First-principles data

Task: estimate the r2SCAN+rVV10 result for the reaction H(surface) + HF(g) → F(surface) + H2(g) on mixed H/F-terminated Si(110), made from the one-H-per-top-Si-atom surface by replacing 7.2 H per nm² with F (1.25 nm² supercell) (remark: this method missed its lab check on metals).
Answer: average reaction energy from zero to this coverage -0.98 eV and interval-averaged reaction energy (coverage from 4.8/nm² to the current coverage) -0.92 eV

Task: estimate the r2SCAN+rVV10 result for polar o-Hf0.5Zr0.5O2 co-doped on the cation sublattice with Al (12.5%) and W (6.25%) (0 GPa, Hf13Zr13Al4W2O64 quasirandom supercell, single configuration, single domain, 1-axis on the long axis, 3-axis on the polarization vector as defined from cubic fluorite).
Answer: e33^clamped-ion 0.49 C/m2, e33 (internal-strain contribution) -2.71 C/m2 and clamped-ion elastic constant C33 454 GPa

Task: estimate the r2SCAN+rVV10 result for a surface Ge atom (bonded to H and 3 Ge; 0.4 Å below the adsorbate-free surface's top heavy atom) beside reacted trisilylamine (split into H8NSi3 (on Ge) and H (on Ge)) on bare Ge(100), with buckled dimers (p(2×2)) (coverage 0.78 per nm²) (remark: other products may be lower).
Answer: Ge–H bond length 1.54 Å, minimum bond distance r_min(Ge–Ge) 2.46 Å and d_max(Ge–Ge) 2.51 Å

Q: What does PBE0-D3(BJ) give for the gas-phase reaction Cu(dmap)2 + HF → CuF(dmap) + Hdmap (dmap: 1-dimethylamino-2-propoxo) (remark: not checked against measurements)?
A: The heat of reaction at 298 K (ΔH, negative if exothermic) is 43.9 kJ/mol and the ΔS_rxn at 298 K and 1 bar is 74 J/(mol K).

Task: estimate the hybrid DFT (HSE06) result for substitutional F on the O site in amorphous In-Zn-O (In:Zn = 1:3) (O site whose first shell was Zn (1.93, 2.02, 2.03 Å) and In (2.11 Å), electron chemical potential at the CBM, atomic chemical potentials set by ½F2 and ½O2) (remark: a learned potential made the glass; not checked against measurements; one site in one model).
Answer: E^f (q = +1) -0.72 eV

Task: estimate the BEEF-vdW on rev-vdW-DF2 geometries result for an ordered monolayer of the phosphonic acid C8H19O3P (R-PO(OH)2 → RPO3* + H2, R = octyl) on unmodified molybdenum (110) (remark: not checked against measurements; a small difference, which magnifies errors).
Answer: incremental reaction energy per added molecule (3.58 → 4.09 nm⁻², negative if exothermic) -2.8 eV and incremental reaction energy per added molecule (4.09 → 4.77 nm⁻², negative if exothermic) -2.0 eV

Task: estimate the r2SCAN+rVV10 result for the etch step HF(g) → F (on 1 Hf) + H (on 1 O) (HF splitting its H-F bond, starting over Hf and O) on (-111) surface of hydroxylated monoclinic HfO2, 2.3 bridging and 2.3 terminal OH/nm² (1.31 nm² supercell).
Answer: ΔE_ZPE for the reaction, from isolated reactants to product 0.13 eV

Q: What does HSE06+D3(BJ)//r2SCAN+rVV10 give for Mg_2 cluster on 1L-WSe2 (without surface reaction) (remark: the same calculation in r2SCAN+rVV10 missed its lab check; the heaped form may be barely stable, or a saddle)?
A: The energy of the heaped or upright form less the flat-lying form is 0.38 eV.